Simulation summary

Within r2SCAN+rVV10, SiHCl3 on fluorinated monoclinic ZrO2(-111) with 18.0 F/nm² (molecular adsorption, coverage 0.75 nm⁻²) (remark: the surface is metastable, as it has a lower form) is found to have an adsorption-induced deformation energy of the surface of 0.04 eV, an E_def(adsorbate) of 0.01 eV, an interaction energy between the deformed adsorbate and the deformed surface of -0.51 eV, an E_ads,nl (nonlocal dispersion part of the adsorption energy) of -0.31 eV, a ΔZPE_ads of 0.02 eV and a highest normal-mode wavenumber of the adsorbate in the harmonic approximation of 2331 cm-1. SiMe3(NMe2) adsorbed on chlorinated monoclinic HfO2(-111), with 2.3 terminal Cl and 6.9 bridging Cl per nm² (molecular adsorption, coverage 0.76 nm⁻²) was studied in r2SCAN+rVV10, where its adsorption-induced deformation energy of the surface equals 0.00 eV, its E_def(adsorbate) equals 0.02 eV, its interaction energy between the deformed adsorbate and the deformed surface equals -0.53 eV and its E_ads,nl (nonlocal dispersion part of the adsorption energy) equals -0.39 eV. Within r2SCAN+rVV10, TiCl4 adsorbed on the bare (110) facet of Ta (molecular adsorption, coverage 0.81 nm⁻²) is found to have an adsorption-induced deformation energy of the surface of 0.30 eV, an E_def(adsorbate) of 3.83 eV, an interaction energy between the deformed adsorbate and the deformed surface of -8.88 eV, an E_ads,nl (nonlocal dispersion part of the adsorption energy) of -0.83 eV, a ΔZPE_ads of 0.02 eV and a highest normal-mode wavenumber of the adsorbate in the harmonic approximation of 290 cm-1. EtCOOH adsorbed on bare NiAl(110) (molecular adsorption, coverage 1.08 nm⁻²) was studied in r2SCAN+rVV10, where its adsorption-induced deformation energy of the surface equals 0.09 eV, its E_def(adsorbate) equals 0.17 eV, its interaction energy between the deformed adsorbate and the deformed surface equals -1.27 eV and its E_ads,nl (nonlocal dispersion part of the adsorption energy) equals -0.27 eV. Within r2SCAN+rVV10, SiMe3(OH) adsorbed on a free monolayer of MoS2 (molecular adsorption, coverage 0.72 nm⁻²) is found to have an adsorption-induced deformation energy of the surface of 0.00 eV, an E_def(adsorbate) of 0.00 eV, an interaction energy between the deformed adsorbate and the deformed surface of -0.37 eV and an E_ads,nl (nonlocal dispersion part of the adsorption energy) of -0.28 eV. SnCl4/hydroxylated anatase TiO2(001), terminal OH density 4.7 nm⁻² (molecular adsorption, coverage 0.78 nm⁻²) was studied in r2SCAN+rVV10 (remark: the real surface's reconstruction is left out), where its adsorption-induced deformation energy of the surface equals 0.44 eV, its E_def(adsorbate) equals 0.69 eV, its interaction energy between the deformed adsorbate and the deformed surface equals -1.96 eV, its E_ads,nl (nonlocal dispersion part of the adsorption energy) equals -0.35 eV, its ΔZPE_ads equals 0.02 eV and its highest normal-mode wavenumber of the adsorbate in the harmonic approximation equals 362 cm-1. Within r2SCAN+rVV10, Ti(OMe)4 adsorbed on bare Ge(100), with buckled dimers (p(2×2)) (molecular adsorption, coverage 0.78 nm⁻²) is found to have an adsorption-induced deformation energy of the surface of 0.50 eV, an E_def(adsorbate) of 1.24 eV, an interaction energy between the deformed adsorbate and the deformed surface of -3.31 eV and an E_ads,nl (nonlocal dispersion part of the adsorption energy) of -0.58 eV. ZnMe2 adsorbed on α-cristobalite SiO2(101) with 2.4 OSiMe3 and 2.4 OH per nm² (molecular adsorption, coverage 0.61 nm⁻²) was studied in r2SCAN+rVV10 (remark: distant slab atoms move, so it may depend on the cell's size; one of several forms of this termination), where its adsorption-induced deformation energy of the surface equals 0.15 eV, its E_def(adsorbate) equals 0.06 eV, its interaction energy between the deformed adsorbate and the deformed surface equals -0.88 eV and its E_ads,nl (nonlocal dispersion part of the adsorption energy) equals -0.40 eV. MoO2Cl2 adsorbed on the bare (111) facet of Pt (molecular adsorption, coverage 0.94 nm⁻²) was studied in r2SCAN+rVV10 (remark: the program warned about an electronic state; partly dissociated, with a bond stretched by over 18%), where its adsorption-induced deformation energy of the surface equals 0.24 eV, its E_def(adsorbate) equals 3.33 eV, its interaction energy between the deformed adsorbate and the deformed surface equals -5.28 eV, its E_ads,nl (nonlocal dispersion part of the adsorption energy) equals -0.69 eV, its ΔZPE_ads equals 0.01 eV and its highest normal-mode wavenumber of the adsorbate in the harmonic approximation equals 1000 cm-1. acetic acid adsorbed on fluorinated β-Ga2O3(010), with 2.9 terminal F and 8.7 bridging F per nm² (molecular adsorption, coverage 0.73 nm⁻²) was studied in r2SCAN+rVV10 (remark: the surface is metastable, as it has a lower form), where its adsorption-induced deformation energy of the surface equals 0.52 eV, its E_def(adsorbate) equals 0.20 eV, its interaction energy between the deformed adsorbate and the deformed surface equals -2.61 eV and its E_ads,nl (nonlocal dispersion part of the adsorption energy) equals -0.31 eV. Within r2SCAN+rVV10, SiH3(NiPr2) adsorption on NH2- and H-covered Si(100)-2×1, one NH2 and one H per dimer, all NH2 on the same side of the row (molecular adsorption, coverage 0.85 nm⁻²) is found to have an adsorption-induced deformation energy of the surface of 0.02 eV, an E_def(adsorbate) of 0.03 eV, an interaction energy between the deformed adsorbate and the deformed surface of -0.54 eV and an E_ads,nl (nonlocal dispersion part of the adsorption energy) of -0.39 eV. HNEt2 adsorbed on bare Mo(110) (molecular adsorption, coverage 0.89 nm⁻²) was studied in r2SCAN+rVV10, where its adsorption-induced deformation energy of the surface equals 0.10 eV, its E_def(adsorbate) equals 0.15 eV, its interaction energy between the deformed adsorbate and the deformed surface equals -1.74 eV and its E_ads,nl (nonlocal dispersion part of the adsorption energy) equals -0.49 eV. Within r2SCAN+rVV10, clean GaN(10-10) with adsorbed MoO2Cl2 (molecular adsorption, coverage 1.01 nm⁻²) (remark: partly dissociated, with a bond stretched by over 18%; at best metastable, as a reacted form is lower in r2SCAN+rVV10) is found to have an adsorption-induced deformation energy of the surface of 1.23 eV, an E_def(adsorbate) of 3.06 eV, an interaction energy between the deformed adsorbate and the deformed surface of -7.37 eV, an E_ads,nl (nonlocal dispersion part of the adsorption energy) of -0.46 eV, a ΔZPE_ads of 0.03 eV and a highest normal-mode wavenumber of the adsorbate in the harmonic approximation of 1025 cm-1. Within r2SCAN+rVV10, AlMe2(OiPr) adsorbed on Si0.5Ge0.5(100), with OH on each dimer's Si and H on its Ge, on alternate sides of the row (molecular adsorption, coverage 0.82 nm⁻²) (remark: one random arrangement of the alloy; at best metastable, as a reacted form is lower in r2SCAN+rVV10) is found to have an adsorption-induced deformation energy of the surface of 2.43 eV, an E_def(adsorbate) of 1.04 eV, an interaction energy between the deformed adsorbate and the deformed surface of -4.99 eV and an E_ads,nl (nonlocal dispersion part of the adsorption energy) of -0.55 eV. Within r2SCAN+rVV10, C2H6 adsorbed on the bare (0001) facet of Ru (molecular adsorption, coverage 0.99 nm⁻²) is found to have an adsorption-induced deformation energy of the surface of 0.01 eV, an E_def(adsorbate) of 0.03 eV, an interaction energy between the deformed adsorbate and the deformed surface of -0.42 eV and an E_ads,nl (nonlocal dispersion part of the adsorption energy) of -0.26 eV. AlMe2Cl on the clean, unpassivated TaC(100) surface (molecular adsorption, coverage 0.78 nm⁻²) was studied in r2SCAN+rVV10, where its adsorption-induced deformation energy of the surface equals 0.30 eV, its E_def(adsorbate) equals 1.00 eV, its interaction energy between the deformed adsorbate and the deformed surface equals -3.73 eV and its E_ads,nl (nonlocal dispersion part of the adsorption energy) equals -0.52 eV. SiCl4 adsorbed on amorphous Si3N4 (NH2: 4.3 nm⁻², NH: 4.3 nm⁻²) (molecular adsorption, coverage 0.86 nm⁻²) was studied in r2SCAN+rVV10 (remark: one small patch, and a learned potential made the glass; the surface is metastable, as it has a lower form; a bond of the surface opens), where its adsorption-induced deformation energy of the surface equals 2.40 eV, its E_def(adsorbate) equals 3.23 eV, its interaction energy between the deformed adsorbate and the deformed surface equals -6.59 eV, its E_ads,nl (nonlocal dispersion part of the adsorption energy) equals -0.48 eV, its ΔZPE_ads equals 0.01 eV and its highest normal-mode wavenumber of the adsorbate in the harmonic approximation equals 564 cm-1. AlMe2Cl adsorbed on hydroxylated tetragonal SrTiO3(001), SrO-ended, with 3.3 OH that bridge two Sr and 3.3 lattice OH per nm² (molecular adsorption, coverage 0.83 nm⁻²) was studied in r2SCAN+rVV10 (remark: partly dissociated, with a bond stretched by over 18%; the real surface's reconstruction is left out; the surface is metastable, as it has a lower form), where its adsorption-induced deformation energy of the surface equals 1.02 eV, its E_def(adsorbate) equals 2.06 eV, its interaction energy between the deformed adsorbate and the deformed surface equals -6.29 eV and its E_ads,nl (nonlocal dispersion part of the adsorption energy) equals -0.47 eV. Within r2SCAN+rVV10, butane adsorbed on hydroxylated α-Al2O3(0001), with 15.3 bridging OH per nm² (molecular adsorption, coverage 0.73 nm⁻²) is found to have an adsorption-induced deformation energy of the surface of 0.00 eV, an E_def(adsorbate) of 0.01 eV, an interaction energy between the deformed adsorbate and the deformed surface of -0.43 eV and an E_ads,nl (nonlocal dispersion part of the adsorption energy) of -0.27 eV. acetic acid adsorbed on bare Co(0001) (coverage 1.19 per nm², intact) was studied in r2SCAN+rVV10, where its adsorption-induced deformation energy of the surface equals 0.10 eV, its E_def(adsorbate) equals 0.17 eV, its interaction energy between the deformed adsorbate and the deformed surface equals -1.15 eV and its E_ads,nl (nonlocal dispersion part of the adsorption energy) equals -0.32 eV. N2 adsorbed on the bare (111) facet of Ir (molecular adsorption, coverage 0.98 nm⁻²) was studied in r2SCAN+rVV10, where its adsorption-induced deformation energy of the surface equals 0.18 eV, its E_def(adsorbate) equals 0.02 eV, its interaction energy between the deformed adsorbate and the deformed surface equals -0.86 eV, its E_ads,nl (nonlocal dispersion part of the adsorption energy) equals -0.16 eV, its ΔZPE_ads equals 0.07 eV and its highest normal-mode wavenumber of the adsorbate in the harmonic approximation equals 2235 cm-1. TaCl5 on the unpassivated (111) face of bixbyite-phase Y2O3 (molecular adsorption, coverage 0.52 nm⁻²) was studied in r2SCAN+rVV10, where its adsorption-induced deformation energy of the surface equals 1.67 eV, its E_def(adsorbate) equals 1.94 eV, its interaction energy between the deformed adsorbate and the deformed surface equals -7.76 eV, its E_ads,nl (nonlocal dispersion part of the adsorption energy) equals -0.56 eV, its ΔZPE_ads equals 0.01 eV and its highest normal-mode wavenumber of the adsorbate in the harmonic approximation equals 395 cm-1. Within r2SCAN+rVV10, clean ZrN(100) with adsorbed AlCl3 (molecular adsorption, coverage 0.73 nm⁻²) is found to have an adsorption-induced deformation energy of the surface of 0.37 eV, an E_def(adsorbate) of 1.10 eV, an interaction energy between the deformed adsorbate and the deformed surface of -5.12 eV, an E_ads,nl (nonlocal dispersion part of the adsorption energy) of -0.45 eV, a ΔZPE_ads of 0.03 eV and a highest normal-mode wavenumber of the adsorbate in the harmonic approximation of 692 cm-1. SiCl4 adsorbed on the bare (0001) facet of Re (molecular adsorption, coverage 0.95 nm⁻²) was studied in r2SCAN+rVV10 (remark: at best metastable, as a reacted form is lower in r2SCAN+rVV10), where its adsorption-induced deformation energy of the surface equals 0.05 eV, its E_def(adsorbate) equals 0.01 eV, its interaction energy between the deformed adsorbate and the deformed surface equals -0.87 eV, its E_ads,nl (nonlocal dispersion part of the adsorption energy) equals -0.58 eV, its ΔZPE_ads equals 0.01 eV and its highest normal-mode wavenumber of the adsorbate in the harmonic approximation equals 611 cm-1. Within r2SCAN+rVV10, Si(nPr)Cl3 adsorbed on bare RuO2(110) (molecular adsorption, coverage 0.85 nm⁻²) (remark: the slab's magnetism is unchecked; the slab's magnetism is probably much exaggerated; at best metastable, as a reacted form is lower in r2SCAN+rVV10) is found to have an adsorption-induced deformation energy of the surface of 0.10 eV, an E_def(adsorbate) of 0.15 eV, an interaction energy between the deformed adsorbate and the deformed surface of -1.80 eV and an E_ads,nl (nonlocal dispersion part of the adsorption energy) of -0.72 eV. AlEt3 adsorbed on bare Cu(111) (molecular adsorption, coverage 1.14 nm⁻²) was studied in r2SCAN+rVV10, where its adsorption-induced deformation energy of the surface equals 0.17 eV, its E_def(adsorbate) equals 1.41 eV, its interaction energy between the deformed adsorbate and the deformed surface equals -2.99 eV and its E_ads,nl (nonlocal dispersion part of the adsorption energy) equals -0.74 eV. Within r2SCAN+rVV10, clean Cu2O(111) with adsorbed BCl3 (molecular adsorption, coverage 0.81 nm⁻²) (remark: the surface is metastable, as it has a lower form) is found to have an adsorption-induced deformation energy of the surface of 1.23 eV, an E_def(adsorbate) of 2.25 eV, an interaction energy between the deformed adsorbate and the deformed surface of -6.10 eV, an E_ads,nl (nonlocal dispersion part of the adsorption energy) of -0.36 eV, a ΔZPE_ads of 0.03 eV and a highest normal-mode wavenumber of the adsorbate in the harmonic approximation of 1060 cm-1. clean InP(110) with adsorbed AlCl3 (molecular adsorption, coverage 0.68 nm⁻²) was studied in r2SCAN+rVV10, where its adsorption-induced deformation energy of the surface equals 0.41 eV, its E_def(adsorbate) equals 1.08 eV, its interaction energy between the deformed adsorbate and the deformed surface equals -3.88 eV, its E_ads,nl (nonlocal dispersion part of the adsorption energy) equals -0.34 eV, its ΔZPE_ads equals 0.02 eV and its highest normal-mode wavenumber of the adsorbate in the harmonic approximation equals 538 cm-1. H2 adsorbed on freestanding monolayer h-BN (molecular adsorption, coverage 0.74 nm⁻²) was studied in r2SCAN+rVV10, where its adsorption-induced deformation energy of the surface equals 0.00 eV, its E_def(adsorbate) equals 0.00 eV, its interaction energy between the deformed adsorbate and the deformed surface equals -0.04 eV, its E_ads,nl (nonlocal dispersion part of the adsorption energy) equals -0.03 eV, its ΔZPE_ads equals 0.02 eV and its highest normal-mode wavenumber of the adsorbate in the harmonic approximation equals 4404 cm-1. clean GaAs(110) with adsorbed PH3 (molecular adsorption, coverage 0.74 nm⁻²) was studied in r2SCAN+rVV10, where its adsorption-induced deformation energy of the surface equals 0.12 eV, its E_def(adsorbate) equals 0.10 eV, its interaction energy between the deformed adsorbate and the deformed surface equals -1.04 eV, its E_ads,nl (nonlocal dispersion part of the adsorption energy) equals -0.17 eV, its ΔZPE_ads equals 0.07 eV and its highest normal-mode wavenumber of the adsorbate in the harmonic approximation equals 2468 cm-1. Within r2SCAN+rVV10, clean In0.5Ga0.5As(110) with adsorbed OH (molecular adsorption, coverage 0.69 nm⁻²) (remark: the alloy is an ordered stand-in) is found to have an adsorption-induced deformation energy of the surface of 1.18 eV, an E_def(adsorbate) of 0.00 eV, an interaction energy between the deformed adsorbate and the deformed surface of -3.79 eV, an E_ads,nl (nonlocal dispersion part of the adsorption energy) of -0.07 eV, a ΔZPE_ads of 0.13 eV and a highest normal-mode wavenumber of the adsorbate in the harmonic approximation of 3759 cm-1. Within r2SCAN+rVV10, Pt(MeCp)Me3 adsorbed on a free sheet of graphene (molecular adsorption, coverage 0.77 nm⁻²) is found to have an adsorption-induced deformation energy of the surface of 0.00 eV, an E_def(adsorbate) of 0.02 eV, an interaction energy between the deformed adsorbate and the deformed surface of -0.55 eV and an E_ads,nl (nonlocal dispersion part of the adsorption energy) of -0.40 eV.